formula  symmetry  method  result
cesium hexafluoroarsenate  P4_2/mmc  PBE  density 1.73 g/cm³; energy above competing phases 53 meV/atom; cohesive energy 3.72 eV/atom
KCuF4  P2_1/m  r²SCAN  density 3.47 g/cm³; energy above competing phases -18 meV/atom; cohesive energy 3.58 eV/atom
NeLiBr  P6_3mc  HSE06  calculated band gap 6.0 eV
ZnTc2O6  P4_2/mnm  r²SCAN  net magnetic moment 0.0 μB/atom